Calculated properties

## interstitial H near the interface of HfO2/SiO2 on Si(001) (model 2), 0.6 Å into the Si from interface 4, the lower (001) face of Si against SiO2, bonded to 1 O at charge +1, bonded to 1 Hf + 1 Si at charge -1
HSE06 hybrid DFT results
remark: one site in one model; one charge is only metastable; its depth differs with its charge; this method missed its lab check
E(+1/0) − E<sub>V</sub>, with E<sub>V</sub> of Si: 1.83 eV
separation of the Si conduction-band bottom from the +1/0 charge-state transition level, E<sub>CBM</sub> − ε: -0.70 eV
(+1/0) charge transition level above the VBM of amorphous HfO<sub>2</sub>: 4.57 eV
energy from the +1/0 transition level up to the amorphous HfO<sub>2</sub> CBM: 0.99 eV
(+1/0) charge transition level above the VBM of amorphous SiO<sub>2</sub>: 5.54 eV
energy from the +1/0 transition level up to the amorphous SiO<sub>2</sub> CBM: 1.93 eV